formula  symmetry  method  E_form [eV per atom]
LaRhIn4  Cmcm, no. 63  DFT (r2SCAN)  -0.63
RbK2H3  P-3m1, no. 164  DFT (r2SCAN)  -0.28
Sn5SeS4  C2/m, no. 12  r2SCAN+rVV10  -0.43
TaAu3Po4  P-43m, no. 215  r2SCAN+rVV10  0.01
Sr3In2Sn2  C2/m  DFT (r2SCAN)  -0.66
Y4Nb2Sn3C3  C2/c, no. 15  DFT (r2SCAN)  -0.66
Ni5RuGa6  Cmmm  DFT (r2SCAN)  -0.35
Ca5Pt  C2/m, no. 12  DFT (r2SCAN)  -0.34
CaSc2Pd4Ge4  Immm, no. 71  DFT (r2SCAN)  -0.89
Fe2Ni3Pt2  C2/m  DFT (r2SCAN)  -0.18
Ti4InC2  R-3m, no. 166  DFT (r2SCAN)  -0.74
C2H7Cl2MnNO2  C2/c, no. 15  r2SCAN+U+rVV10  -0.87
Ag4GeTe3  Cc, no. 9  r2SCAN+rVV10  0.01
antiperovskite Y3SnC  -  DFT (r2SCAN)  -0.78
Ag4SCl2  P2_1/m, no. 11  r2SCAN+rVV10  -0.36
HgAu2Se2  C2/m  r2SCAN+rVV10  -0.10